compound & space group & system & method & remark & result \\
\hline
amorphous In-Ga-Zn-O (In:Ga:Zn = 4:1:1) & - & In atom (neighbours O at 2.16, 2.20, 2.20, 2.31 and 2.44 Å; H at 1.86 Å; nearest metal In at 3.09 Å; 1.86 Å from the defect) at interstitial H (charge -1; as H on metal; nearest metals In at 1.9 Å, In at 2.2 Å, In at 2.5 Å, In at 2.6 Å and Zn at 3.2 Å) & HSE06 ΔSCF on r2SCAN geometries & not checked against measurements; a learned potential made the glass; usually not the lowest form at this charge; includes a lasting rearrangement of the glass; without the cell's charged background, about 0.2 eV higher per unit of positive charge & In 3d chemical shift in binding energy, referenced to the average of all In sites in the defect-free film 0.09 eV \\
Ti2AlC & P63/mmc & H migration by the interstitial mechanism & RPBE on rescaled r2SCAN geometries & not checked against measurements & 3D migration energy barrier E_m without zero-point correction 1.85 eV; activation energy for three-dimensional migration including r2SCAN zero-point energy 1.90 eV \\
copper & Fm-3m & Li on Cu's site at the top of the slip by 1/2[1-10] on (110) & RPBE on r2SCAN geometries & not checked against measurements & ΔE_seg (site adjacent to the fault plane, nearest position, negative = segregation favored) -0.134 eV \\
Mo on Al's site in a stack of amorphous Al2O3 between Mo(110) electrodes with 6.2 more O per nm² & - & distance to the outermost electrode plane 9.5 Å, interface 2, in am-Al2O3, coordination 4 O, sheet density 8.9×10¹³ cm⁻² & DFT-r2SCAN & one site in one model & q at E_F of the electrode 0.00 e; Bader electrons gained by the electrode from the defect -0.02; Q_Bader(Mo) 1.80 e; shortest interatomic distance from the Mo atom to a bonded neighbor, O 1.92 Å \\
surface decomposition of CH3CH2CH2* to CH3CH2CH* + H* on the Si termination of Mo3Si(110) & - & - & rev-vdW-DF2 & - & TS C···H distance (bond cleavage) 1.78 Å; TS imaginary mode frequency with a frozen slab (absolute value) 827 cm^-1; transition-state net Bader charge of the adsorbate -0.96 e; zero-point vibrational energy correction to the forward reaction barrier -0.14 eV \\
cyclo[CH(SiI)CHCHCHCH]* → Cp(ads) + SiI* on the Si-terminated (10-12) surface of NbSi2 & - & - & optB88-vdW//rev-vdW-DF2 & the same calculation in rev-vdW-DF2 missed its lab check; the barrier may be too low, as DFT didn't follow the whole path & activation barrier relative to the adsorbed reactant 0.48 eV \\
amorphous SiOCN with 11% H (modelled as Si40O40N18C10H14) & - & reaction Si-N + HF → Si-F + H-N of one molecule with one Si-N bond, at one 1.75 Å bond picked for a low product, with the attacked Si bonded to 2 O and 2 N, and the leaving N to 3 Si at angles of 125° and 126° to the bond & PBE0-D3(BJ) on r2SCAN+rVV10 geometries & the same calculation in r2SCAN+rVV10 missed its lab check on reaction energies; the glass is a bond-switching model & reaction energy ΔE referenced to the isolated molecule and the bare glass, negative if favorable -1.58 eV \\
silicon carbide & F-43m & N on C's site at the intrinsic stacking fault on (111), q = +1, with respect to the same defect in the bulk on the polar fault's low-energy side & r2SCAN (VASP) & not checked against measurements; uncertain by about 0.01 eV from the potential step across the fault & relative energy of the site in a hexagonally stacked layer 0.3 Å from the fault centre towards the anion-terminated face 0.175 eV; site energy at 2.2 Å from the fault center toward the cation face (hexagonal stacking) 0.038 eV; site energy E_site in cubic (ABC) stacking at a distance of 2.8 Å from the central plane of the fault in the anion-face direction 0.263 eV; E_seg (cubic stacking, 4.7 Å from the fault midplane toward the cation face) 0.003 eV; E_seg (cubic stacking, 12.3 Å from the fault midplane toward the cation face) -0.001 eV \\
gas-phase dissociation FeCpEt(CO)⁻ (rearranged) → FeEt(CO) + Cp⁻ & - & - & ωB97M-V//ωB97X-D3(BJ) & not checked against measurements; the double hybrid and the other functionals disagree & E_diss at 0 K 2.32 eV \\
gallium nitride & P63mc & hexagonal wurtzite, shear plane (0001), shear direction [2-1-10], cell otherwise free to deform & DFT-r2SCAN & - & ε_⊥ (normal to the slip plane) at shear strain γ = 1.4% 0.0 %; ε_⊥ (normal to the slip plane) at shear strain γ = 3.5% 0.0 %; ε_⊥ (normal to the slip plane) at shear strain γ = 7% 0.1 %; ε_⊥ (normal to the slip plane) at shear strain γ = 10.5% 0.2 %; ε_⊥ (normal to the slip plane) at shear strain γ = 14% 0.3 %; ε_⊥ (normal to the slip plane) at shear strain γ = 17.5% 0.4 % \\
amorphous In-Ga oxide (In:Ga = 2:1) & - & O atom (bonded to 2 In and 1 Ga; 2.77 Å from the defect) at an O vacancy holding one H (charge +1; as H on metal; the missing O was bonded to 2 In and 1 Ga; nearest metals Ga at 1.9 Å, In at 2.0 Å, In at 2.1 Å, Ga at 3.4 Å and In at 3.6 Å) & DFT-r2SCAN & not checked against measurements; a learned potential made the glass; without the cell's charged background, about 0.2 eV higher per unit of positive charge; with the core hole its sign may differ & initial-state O 1s core-level shift (CLS) from the mean O binding energy in the defect-free film -0.33 eV; ΔE_B(O 1s, initial state) with respect to the same site in the defect-free cell 0.03 eV \\
gas-phase reaction BH2I → BH + HI & - & - & transition-state theory on ωB97M-V//PBE0-D3(BJ) & not checked against measurements; the saddle lies below the separated products & log10 of the high-pressure-limit rate constant in s⁻¹ at 200 °C -30.0; log10 of the high-pressure-limit rate constant in s⁻¹ at 300 °C -22.1; log10 of the high-pressure-limit rate constant in s⁻¹ at 400 °C -16.6 \\